First-principles data

compound & symmetry & case & theory & remark & result \\
\hline
LiNbO3-type MgTiO3 & R3c & N on O's site & r²SCAN with HSE06 band edges & - & zero phonon line (electron capture at charge 0) 2.93 eV; relaxation energy (electron capture at charge 0) 1.06 eV; mean phonon energy (electron capture at charge 0) 66 meV; lower bound on the Huang Rhys factor (electron capture at charge 0) 16.1; classical barrier to nonradiative capture (electron capture at charge 0) 0.82 eV; emission peak if radiative (electron capture at charge 0) 1.86 eV \\
LiBeN & P21/c & Mg on Li's site, in the growth that favours it most & r²SCAN with HSE06 band edges & further charges may be stable & formation energy with Fermi level at valence band top (charge +1) -1.82 eV \\
(112) LaZn$_2$InAl surface & I$\bar{4}$m2 & top layer Zn, then LaInAl & r2SCAN & - & work function 3.74 eV \\
wolframite-type scandium orthotantalate & P2/c & $\mathrm{N_{O}}$ center, Wyckoff position 4g (0.28, 0.39, 0.06) & r²SCAN with HSE06 band edges & - & emission width at 300 K (electron capture at charge 0) 0.70 eV \\
Mg$_2$VN$_3$ & Cmc2$_1$ & $\mathrm{Va_{N}}$ center, 8b site (0.15, 0.18, 0.58), under growth conditions most favorable to the defect & r²SCAN with HSE06 band edges & further charges may be stable & formation energy with Fermi level at valence band top (charge +3) -1.30 eV; formation energy with Fermi level at valence band top (charge +2) -1.55 eV; formation energy with Fermi level at valence band top (charge +1) -0.56 eV; formation energy with Fermi level at valence band top (charge 0) 1.75 eV; formation energy with Fermi level at valence band top (charge -1) 5.66 eV \\
dirhodium trioxide & Pbcn & $\mathrm{Rh_{i}}$ center & r²SCAN with HSE06 band edges & further charges may be stable & unpaired electrons (charge +3) 0.00; unpaired electrons (charge +1) 2; unpaired electrons (charge 0) 3 \\
C$_{12}$H$_{12}$Br$_2$CdN$_2$O$_2$ & P$\bar{1}$ & $\mathrm{F_{O}}$ center & r²SCAN+rVV10 with HSE06 band edges & - & transition level above valence band (+1/0) 1.88 eV; transition level below conduction band (+1/0) 1.60 eV; transition level above valence band (0/-1) 2.10 eV; transition level below conduction band (0/-1) 1.38 eV \\
BaTeS$_3$ & Pnma & $\mathrm{Vac_{S}}$ center, 8d site (0.12, 0.51, 0.84) & r²SCAN+rVV10 with HSE06 band edges & further charges may be stable & unpaired electrons (charge +2) 0.00; unpaired electrons (charge +1) 1; unpaired electrons (charge 0) 0.00 \\
C7H8O2S & P21/c & - & r²SCAN+rVV10 & - & energy of formation -0.23 eV per atom \\
(010) chromium(III) metaphosphate surface & P2$_1$/c & top layer O, then PO, from the bulk band edges & HSE06 & - & ionization potential 9.55 eV \\
diamond (carbon) & - & $\mathrm{Sn_{C}}$–$\mathrm{As_{C}}$ center & HSE06 & As_C–Sn_C(+1) may not be converged; shallow levels aren't counted & highest stable charge 1 e \\
(311) yttrium ruthenate pyrochlore surface & - & top layer O, then 0.5 O (out of 2 O), Y$_2$Ru (out of Y$_3$Ru) and 2 O, from the bulk band edges & r2SCAN & - & electron affinity 4.89 eV \\
(001) silver fluoborate surface & Pnma & top layer F, then F and Ag & r2SCAN & - & tensile surface stress averaged over directions 0.7 N/m \\
HfSiO4 & I41/amd & Ti on Hf's site next to a vacancy of Si & HSE06 & the host may rearrange around Ti_Hf–v_Si(+1); a lower state of Ti_Hf–v_Si(+1) may be missing; Ti_Hf–v_Si can rearrange into a lower defect; v_Si(0) can rearrange into a lower defect; v_Si can rearrange into a lower defect & binding energy (positive if they attract) (Ti_Hf(+1) + v_Si(0) → Ti_Hf–v_Si(+1)) 2.99 eV \\
NaPrTe$_2$ & Fd$\bar{3}$m & $\mathrm{Sb_{Te}}$ center & HSE06 & further charges may be stable; 4f levels left out & transition level above valence band (+3/+1) 0.10 eV; transition level below conduction band (+3/+1) 1.52 eV; transition level above valence band (+1/0) 0.37 eV; transition level below conduction band (+1/0) 1.26 eV; transition level above valence band (0/-1) 0.60 eV; transition level below conduction band (0/-1) 1.02 eV \\
Cu$_2$Al$_2$Se$_3$S & C2 & $\mathrm{N_{S}}$ center, in the growth limit that most favours this defect & r²SCAN with HSE06 band edges & further charges may be stable & formation energy with Fermi level at valence band top (charge 0) 2.01 eV; formation energy with Fermi level at valence band top (charge -1) 2.56 eV \\